Q: What does r²SCAN give for Hf3Zn2Ga2 (space group Immm)?
A: The reflectance dip wavelength is 390 nm and the reflectivity at the dip is 40 %.

Q: What does r²SCAN give for tetragonal SrPd$_2$InSi (space group P4/nmm)?
A: The mean atoms-in-molecules (AIM) basin volume for Sr is 18.2 Å^3, the mean atoms-in-molecules (AIM) basin volume for Pd is 23.0 Å^3, the mean atoms-in-molecules (AIM) basin volume for In is 22.6 Å^3 and the mean atoms-in-molecules (AIM) basin volume for Si is 16.3 Å^3.

Task: estimate the r2SCAN+rVV10 shifted to the HSE06 gap result for monoclinic Rb$_4$AgAuSb$_2$ (space group C2/m).
Answer: computed optical absorption onset relative to E$_g$ 0.50 eV, photon energy at which the direct absorption coefficient reaches 10 μm⁻¹ 2.38 eV, optical absorption coefficient for vertical transitions at a wavelength of 589 nm 0.54 per μm and ideal solar cell efficiency η (thickness L = 0.5 μm, direct absorption) 18.2 %

Task: estimate the r²SCAN result for cubic EuCu (space group Pm$\bar{3}$m).
Answer: enthalpy of formation -0.04 eV atom⁻¹

Task: estimate the r²SCAN result for tetragonal Sc$_3$RuAg$_2$ (space group P4/mmm).
Answer: density of states at the Fermi energy 0.59 per eV per atom

Task: estimate the r2SCAN+rVV10 result for rhombohedral Ag$_3$Pd$_3$Te$_8$ (space group R$\bar{3}$m).
Answer: volume-normalised absorption cross-section of a small spherical particle in water over 400–700 nm 26 μm²/μm³ and volume-normalised absorption cross-section of a small spherical particle in water over 700–1350 nm 7.0 μm²/μm³

Q: What does r²SCAN give for trigonal Rh$_5$Te$_8$ (space group P$\bar{3}$m1)?
A: The shear elastic modulus is 31.2 GPa, the modulus of elasticity is 81.3 GPa, the transverse contraction ratio is 0.30, the ρ$_{calc}$ is 8.31 g/cm³, the bulk modulus B is 67.4 GPa and the universal elastic anisotropy (A$_U$) is 0.30.

Task: estimate the r²SCAN result for Ca2TiO4 (space group P21/c).
Answer: energy separation between the two highest valence bands 0.00 eV